[r²SCAN] Sr3MnGe2O9 in #164: largest local moment = 2.45 μ_B, magnetisation μ0M = 0.00 T, lowest energy among non-FM spin configurations, referenced to FM = -8 meV per magnetic atom
[r²SCAN+rVV10] LaNi3 in #166 (remark: the magnetic order is undecided): largest local moment = 0.18 μ_B, magnetisation μ0M = 0.06 T, abs(P(EF)) = 52 %, lowest energy among non-FM spin configurations, referenced to FM = 0.0 meV per magnetic atom
[r²SCAN+U] Ni12FeO13 in #87: largest local moment = 3.42 μ_B, magnetisation μ0M = 0.00 T, lowest energy among non-FM spin configurations, referenced to FM = -104 meV per magnetic atom
[r²SCAN] Y3ZrTiPt3 in #162 (remark: the magnetic order is undecided): largest local moment = 0.77 μ_B, magnetisation μ0M = 0.00 T, abs(P(EF)) = 0.00 %, lowest energy among non-FM spin configurations, referenced to FM = -3 meV per magnetic atom